crystal	symmetry	functional	remark	formation energy referenced to the I4/m phases of Nb4N5 and V4N5 [meV per atom]
Nb3VN5	Cm, no. 8	AM05	doubtful: it includes the strain energy of another functional's geometry	24.58